crystal & symmetry & case & theory & remark & result \\
\hline
aniline adsorbed on bare rutile TiO2(110) & - & coverage 0.87 per nm², intact & rev-vdW-DF2//r2SCAN+rVV10 & depends on the slab's thickness & binding energy to the surface (negative if bound) -1.55 eV \\
gas-phase reaction e + Ni(PF$_{3}$) → PF$_{3}$⁺ + Ni + 2e & - & - & r2SCAN-D4//ωB97X-D3(BJ) & not checked against measurements; the double hybrid and the other functionals disagree; an electronic state is unsure & thermochemical reaction threshold ΔE(0 K) 12.66 eV \\
thermal ALD cycle MoCl$_{5}$ → purge → SiCl$_{4}$ → purge → H$_{2}$ → purge for MoSi$_{2}$ on Si-terminated MoSi$_{2}$(112) of the tetragonal phase & - & doses: 10 Pa for 2 s then 100 Pa for 10 s then 100 Pa for 10 s, with 5 s purges & a mean-field microkinetic model on r2SCAN+rVV10//rev-vdW-DF2 (worse than guessing on published processes) & this model missed its lab check; some by-products' volatility is assumed; saturation is unsure, as dense layers rebuild the surface; no growth of MoSi2, with solid MoCl3 favoured; that may be false, as this functional puts deposition too far uphill; not yet steady & net number of Mo atoms deposited per unit area per cycle at 100 °C 0.00 atoms/nm²; net number of Si atoms deposited per unit area per cycle at 100 °C -0.0071 atoms/nm² \\
Si & Fd$\bar{3}$m, no. 227 & Si-site B at the (111) ESF, charge -1 & PBEsol on rescaled r2SCAN geometries (VASP) & not checked against measurements & ΔE$_{seg}$ (site adjacent to the fault plane, nearest position, negative = segregation favored) 0.010 eV; segregation energy at the lowest-energy site near the fault (negative = bound) 0.009 eV \\
In$_{2}$O$_{3}$ in the amorphous phase & - & O atom (bonded to 4 In; 3.80 Å from the defect) (the higher in coupling of 2 such) at interstitial H (charge -1; as a hydroxyl; nearest metals In at 2.9 Å, In at 2.9 Å, In at 2.9 Å, In at 3.0 Å and In at 3.0 Å) & r²SCAN & such values missed their lab check; a learned potential made the glass; it may ionize in a larger cell; metals trap two of the electrons, and in HSE06 such forms are almost never as stable as charge +1; includes a lasting rearrangement of the glass & ¹⁷O QCC (C_Q) 1.15 MHz; quadrupolar asymmetry parameter η$_{Q}$ 0.45 \\
the gas-phase dissociative ionization e⁻ + GeH2(OMe)2 → GeH2(OMe) + OCH3⁺ (rearranged) + 2 e⁻ & - & - & PBE0-D3(BJ)//ωB97X-D3(BJ) & not checked against measurements & thermochemical reaction threshold ΔE(0 K) 11.02 eV \\
adlayer of HfCp on Si-terminated HfSi(210) (axes b < c < a) & - & 1.07 nm² cell & RPBE//rev-vdW-DF2 & not checked against measurements; lies above a mixture of thinner and denser layers in rev-vdW-DF2 & mean formation energy per adsorbate at 1.9 per nm², against Hf(s), CH$_{4}$(g) and H$_{2}$(g) 5.84 eV \\
gaseous AlMe2(AsH3) & - & name: (arsine)dimethylaluminium & ωB97M-V without VV10//ωB97X-D3(BJ) & not checked against measurements & isotropic static electronic polarizability 17.1 Å3 \\
InP (F-43m) with Te on 1.56% of the P sites (3.1×10²⁰ cm⁻³) & - & periodic array of neutral dopants, at the undoped r2SCAN+rVV10 lattice, no spin-orbit coupling & r²SCAN & not checked against measurements; the sampled k-points may miss some valleys & electron Fermi energy (E$_{F}$ − E$_{c}$) with the donors replaced by host atoms and their electrons compensated by jellium 0.819 eV \\
CoSi$_{2}$(111) without adsorbates, its outer trilayer consisting of one Co plane between two Si planes & - & C atom (in C4F5; bonded to 2 F and C, and to Si of the surface; one of 2 alike) of reacted hexafluorobutadiene (split into C4F5 (on Co and Si) and F (on Si)), coverage 0.91 per nm² & r2SCAN+rVV10 & other products may be lower & minimum C–F bond length 1.36 Å; C-F bond length (max) 1.38 Å; interatomic distance between bonded C atoms 1.48 Å; d(C–Si_surf) 1.95 Å; vertical distance above the highest heavy atom of the adsorbate-free surface 1.9 Å \\
low-density a-InGaZnO$_{4}$ model with ρ = 5.53 g·cm⁻³ & - & 24 Ga atoms, defect-free, quenched sample 8 & r2SCAN with semicore states & such values missed their lab check; a learned potential made the glass & ⁷¹Ga C_Q magnitude averaged over all sites 17.6 MHz; mean absolute ⁷¹Ga quadrupolar coupling constant C_Q over the 20 sites coordinated by 4 O atoms 17.4 MHz; mean absolute ⁷¹Ga quadrupolar coupling constant C_Q over the 4 sites coordinated by 5 O atoms 18.3 MHz \\
gas-phase dissociative ionization e⁻ + TeH(SMe) → TeH⁺ + SMe + 2 e⁻ & - & - & PBE0-D3(BJ)//ωB97X-D3(BJ) & not checked against measurements & thermochemical reaction threshold ΔE(0 K) 11.14 eV \\
PH* → H* + P* on the Si-terminated IrSi(011) surface (b < a < c setting) & - & - & rev-vdW-DF2 & not checked against measurements & reaction energy with each species adsorbed separately 0.10 eV \\
CH$_{3}$CH$_{2}$CH$_{2}$/Mo(111) & - & - & rev-vdW-DF2 & this method missed its lab check & formation energy ΔE$_{f}$ with respect to gaseous CH$_{4}$ and H$_{2}$ 1.15 eV \\
amorphous oxide with a metal composition of In:Ga:Zn = 1:3:2 & - & Zn atom (bonded to 4 O; 3.84 Å from the defect) at interstitial H (charge -1; as a hydroxyl; nearest metals Ga at 2.4 Å, Zn at 2.6 Å, In at 3.0 Å, Ga at 3.1 Å and Zn at 3.3 Å) & r²SCAN & not checked against measurements; a learned potential made the glass; metals trap two of the electrons, and in HSE06 such forms are almost never as stable as charge +1; includes a lasting rearrangement of the glass; without the cell's charged background, about 0.2 eV higher per unit of positive charge; with the core hole its sign may differ & Zn 1s XPS binding energy shift (initial-state approximation) referenced to the mean of all Zn sites in the defect-free film -0.17 eV; initial-state Zn 1s core-level binding energy shift relative to the same atom in the defect-free structure 0.16 eV \\
wurtzite GaN with Ca on 25% of the cation sites and Ti on 25% of the cation sites & - & stress-free, one quasi-random Ga24Ca12Ti12N48 cell & HSE & the same calculation in r2SCAN+rVV10 missed its lab check & optical dielectric constant normal to the c-axis 5.58; ε∞ (E ∥ c) 5.64 \\